DFT results

GW (G₀W₀@PBE) predicts that ordered AlP0.5As0.5 (P3m1, No. 156) (-1.2% biaxial strain in the (11-20) plane) has a computed minimum direct band gap of 2.573 eV.